DFT results

Interstitial N in Au (Fm-3m) was studied in PBEsol (remark: not checked against measurements), where its formation energy relative to the most stable N site equals 0.00 eV.
Off-center N_Si in TiSi (Pnma) was studied in r2SCAN (remark: not checked against measurements), where its relative formation energy of N (most stable site = 0) under extreme Ti-rich conditions, at which a native defect forms at no energy cost equals 0.00 eV, its relative formation energy of N (most stable site = 0) under extreme Si-rich conditions, at which a native defect forms at no energy cost equals 1.70 eV and its ΔE<sub>f</sub> relative to the most stable N site (midpoint chemical potentials) equals 0.00 eV.